r2SCAN gives Tl$_{2}$CuCdScTe$_{4}$ [C2/m, #12] a net magnetic moment of 0.00 μB/atom.

Boltzmann equation in PET-MAD, on a structure that the potential relaxed and DFT didn't gives Zn3P2O8 [P21/c] (temperature: 300) a mean lattice thermal conductivity at 300 K by the Boltzmann equation in a learned potential of 1.33 W/(m K), a lattice thermal conductivity in its best direction at 300 K by the Boltzmann equation in a learned potential of 1.47 W/(m K), a lattice thermal conductivity in its worst direction at 300 K by the Boltzmann equation in a learned potential of 1.23 W/(m K), a ratio of the best direction's lattice thermal conductivity to the worst's at 300 K by the Boltzmann equation in a learned potential of 1.20, a mean lattice thermal conductivity with one isotope of each element at 300 K by the Boltzmann equation in a learned potential of 1.33 W/(m K) and a mean width of the phonons, as a share of their frequency, at 300 K by the Boltzmann equation in a learned potential of 4.53 %.

HSE06 predicts that CaAlTiN3 [P21] has a theoretical band gap of 4.02 eV.

r2SCAN gives Cd$_{2}$SeS [I-42d, #122] (temperature: 300, grain: 50) a lattice thermal conductivity along c at 300 K by the Boltzmann equation in r2SCAN of 7.97 W/(m K) and a share of the lattice thermal conductivity in r2SCAN at 300 K that is left in grains of 50 nm of 29 %.

r2SCAN+U predicts that the (102) surface of MgNiMnF6 [P-421m] has a surface energy of 0.83 J/m2.

r2SCAN gives TiSnO$_{4}$ [Pnc2, #30] a bulk modulus of 205 GPa.

r2SCAN gives O1-CoO2 [P-3m1] (remark: the magnetic order is undecided) a largest atomic moment of 0.86 μB and a magnetisation of 0.00 T.

PBEsol predicts that Li2IrH3 [Immm] has a bulk modulus of 82 GPa.